Task: estimate the DFT-r2SCAN result for an O atom (bonded to 1 Ga and 3 Zn; 2.70 Å from the defect) at an O vacancy holding one H (charge +1; as H on metal; the missing O was bonded to 1 Ga and 2 Zn; nearest metals Ga at 1.7 Å, Zn at 1.9 Å, Zn at 2.1 Å, Ga at 3.2 Å and Zn at 3.2 Å) in a-GaZnO (Ga:Zn = 1:5) (remark: such values missed their lab check; a learned potential made the glass).
Answer: ¹⁷O quadrupolar coupling constant C_Q 3.69 MHz and asymmetry parameter η of the electric field gradient tensor 0.27

Task: estimate the LAK on r²SCAN geometries result for an O atom (bonded to 1 In and 2 Ga; to 2 In and 2 Ga without the defect; 2.99 Å from the defect) at an O vacancy holding two H (charge 0; as two H on metals; the missing O was bonded to 2 In and 1 Ga; nearest metals In at 1.8 Å, Ga at 2.0 Å, In at 2.9 Å, Zn at 3.1 Å and In at 3.3 Å) in a-In–Ga–Zn–O with cation ratio In:Ga:Zn = 3:1:1 (remark: such values missed their lab check; a learned potential made the glass; includes a lasting rearrangement of the glass).
Answer: ¹⁷O quadrupolar coupling constant C_Q 5.02 MHz

Task: estimate the HSE06 on r²SCAN geometries result for an O atom (bonded to 4 In; 3.59 Å from the defect) at an O vacancy with one H 3.3 Å away (charge -1; as H on metal; the missing O was bonded to 3 In; the metals nearest to the vacant site are In at 1.4 Å, In at 1.9 Å, In at 2.3 Å, In at 3.1 Å and In at 3.8 Å) in amorphous In2O3 (remark: such values missed their lab check; a learned potential made the glass; metals trap two of the electrons, and in HSE06 such forms are almost never as stable as charge +1).
Answer: ¹⁷O quadrupolar coupling constant C_Q 2.58 MHz

Q: What does LAK on r²SCAN geometries give for an O atom (bonded to 1 In and 3 Zn; 2.49 Å from the defect) at interstitial H (charge +1; as a hydroxyl; nearest metals Zn at 2.4 Å, In at 2.5 Å, Zn at 2.5 Å, Ga at 2.6 Å and Zn at 2.7 Å) in amorphous In-Ga-Zn oxide (In:Ga:Zn = 3:2:1) (remark: such values missed their lab check; a learned potential made the glass; the sign means little, as η is near 1)?
A: The ¹⁷O quadrupolar coupling constant C_Q is -2.21 MHz.

Q: What does r²SCAN with semicore states give for an O atom (bonded to 2 Ga and 1 Zn at 1.82 to 2.09 Å) in a-GaZnO (Ga:Zn = 5:1) (sample 6, generated by quenching, no defect introduced) (remark: such values missed their lab check; a learned potential made the glass)?
A: The ¹⁷O quadrupolar coupling constant C_Q is 5.82 MHz.

Task: estimate the DFT-r2SCAN result for an O atom (bonded to 2 Ga and 1 Zn; 3.88 Å from the defect) at interstitial H (charge -1; as a hydroxyl; nearest metals Ga at 2.3 Å, Zn at 2.4 Å, Ga at 2.5 Å, Ga at 2.5 Å and Zn at 2.7 Å) in amorphous Ga-Zn oxide (Ga:Zn = 2:1) (remark: such values missed their lab check; a learned potential made the glass; metals trap two of the electrons; includes a lasting rearrangement of the glass).
Answer: ¹⁷O quadrupolar coupling constant C_Q -5.26 MHz and asymmetry parameter η of the electric field gradient tensor 0.85

Q: What does HSE06 on r²SCAN geometries give for an O atom (bonded to 3 Ga; 3.68 Å from the defect) at interstitial H (charge +1; as a hydroxyl; nearest metals Ga at 2.4 Å, Ga at 2.5 Å, In at 2.5 Å, Ga at 2.7 Å and Ga at 3.3 Å) in a-InGaO (In:Ga = 1:5) (remark: such values missed their lab check; a learned potential made the glass)?
A: The ¹⁷O quadrupolar coupling constant C_Q is 7.03 MHz.

Task: estimate the LAK on r²SCAN geometries result for an O atom (bonded to 3 Ga; 2.87 Å from the defect) at an O vacancy (charge 0; the missing O was bonded to 3 Ga; nearest metals Ga at 1.4 Å, Ga at 1.7 Å, Ga at 2.0 Å, Ga at 3.3 Å and Ga at 3.7 Å) in a-In–Ga–Zn–O with cation ratio In:Ga:Zn = 1:4:1 (remark: such values missed their lab check; a learned potential made the glass; includes a lasting rearrangement of the glass).
Answer: ¹⁷O quadrupolar coupling constant C_Q 5.22 MHz